Calculated properties

crystal; space group; functional; E_form [eV/atom]
tetragonal ZrHfCN; P4/mmm; r²SCAN; -1.56